First-principles data

LDA run on Mo₂NbReS₈ (P3m1), -1.5% equibiaxial strain in (0001) finished: electronic density of states near the Fermi level (within about 0.4 eV) = 0.403 states/eV per atom
PBEsol run on O₈Ru₃Ti (P2/m), -1% equibiaxial strain in (001) finished: electronic density of states near the Fermi level (within about 0.4 eV) = 0.618 states/eV per atom, strain energy = 1.849 meV atom⁻¹, average in-plane stress (tensile positive) = -2.824 GPa
r²SCAN+rVV10 run on Al₂La₃O₉Ru (Cmmm) finished: electronic density of states near the Fermi level (within about 0.4 eV) = 0.156 states/eV per atom, spin polarization near EF = -6.06 %
PBEsol run on B2 MnPd, +1.5% equibiaxial strain in (110) finished: electronic density of states near the Fermi level (within about 0.4 eV) = 0.588 states/eV per atom, max. atomic spin moment ms = 3.802 μ_B, strain energy = 4.120 meV atom⁻¹, average in-plane stress (tensile positive) = 3.137 GPa; vs experiment: unstrained MnPd (P4/mmm): ordered moment 4.4 μB (for Mn, neutron diffraction)